First-principles data

Crystal	Symmetry	Functional	Mean V–neighbor distance (2 nearest neighbors) [Å]	Mean Fe–neighbor distance (2 nearest neighbors) [Å]
Y$_{2}$VFeO$_{2}$Se$_{4}$	C2/m	PBEsol	1.919	2.381